monoclinic VTaO₄ (space group P2₁/c), (010) slab, film 9.4 angstroms in thickness by r2SCAN -> E_vac − E_CBM 5.33 eV
cubic ScPdAuZn (space group F4̄3m), neutral Pd on the Zn site, 32-site supercell by r2SCAN -> average outward movement of the atoms coordinating the defect site 0.084 Å, maximum host-atom displacement 0.093 Å
Sc2Te3 (space group Fddd), (001) surface, 6.1 Å film by HSE06 -> E_vac − E_CBM 3.83 eV
tetragonal Y₂Pd₄ZnSi₃ (space group P4̄m2), Au substituting for Zn, 1/4 substitution by PET-OMAD-S (machine-learned potential) -> substitutional energy 0.57 eV